TM run on MoPd₄ (R-3m), (0001) plane strained biaxially by -0.75% finished: atomic volume = 14.7 Å³ per atom
r2SCAN run on Mg₇HgO₈ (Cmmm) finished: atomic volume = 10.1 Å³ per atom
PBEsol run on In2Se (P-3m1) finished: atomic volume = 26.5 Å³ per atom
HSE06 run on Mg₂RuGa₃ (R-3m), (0001) plane strained biaxially by -1% finished: atomic volume = 16.3 Å³ per atom
LDA run on PbBrI (R-3m), at p = 1 GPa finished: atomic volume = 34.2 Å³ per atom
SevenNet-0 (machine-learned potential) run on Hf₂AuNi (Amm2) finished: atomic volume = 18.2 Å³ per atom
r2SCAN+rVV10 run on YScGe2O7 (C2) finished: atomic volume = 13.0 Å³ per atom
PBEsol run on NaGeCl₃ (R3c) finished: atomic volume = 27.2 Å³ per atom
PBEsol run on CdZn3Se2Te2 (R3m) finished: atomic volume = 26.5 Å³ per atom
PBEsol+SOC run on RuPt (P4/mmm) finished: atomic volume = 14.1 Å³ per atom
CHGNet 0.3.0 (machine-learned potential) run on InGaAl₂N₄ (I-4), (001) plane strained biaxially by +3% finished: atomic volume = 12.3 Å³ per atom
MACE-MPA-0 (machine-learned potential) run on Mg4ZnSe5 (R-3m) finished: atomic volume = 20.5 Å³ per atom
LDA run on In2Ga3P2As3 (R3m) finished: atomic volume = 23.2 Å³ per atom
PBEsol run on Mo₃As (Pm-3n) finished: atomic volume = 14.8 Å³ per atom
PET-OMat-S (machine-learned potential) run on W2MnRu (Fm-3m) finished: atomic volume = 14.5 Å³ per atom
optB88-vdW run on SnZnSeTe (Pm) finished: atomic volume = 31.4 Å³ per atom